DFT results

Within optB86b-vdW, the (100) surface of SrPdAl3 (space group I4mm) (13.0 Å film) (remark: doubtful: it includes the strain energy of another functional's geometry) is found to have a specific surface energy of 1.19 J m-2. Within r2SCAN meta-GGA, a (11-20)-oriented surface of Ta4AuSiC2 (space group P-6m2) (slab thickness = 6.3 Å) is found to have a specific surface energy of 2.58 J m-2.